Calculated properties

Eu1 F7 Rb1 Zr1 (space group Cmcm, #63) by r2SCAN meta-GGA → ΔE to next VB (same spin) 0.00 eV
Mg1 O6 Rh1 Sr2 (space group I4/m, #87) by r2SCAN meta-GGA → ΔE to next VB (same spin) 0.00 eV
Ce2 S2 Te1 (space group P3̄m1, #164) by r2SCAN+rVV10 → ΔE to next VB (same spin) 0.28 eV
K2 Pm1 Pu1 Te4 (space group P2/m, #10) by r2SCAN+rVV10 → ΔE to next VB (same spin) 0.12 eV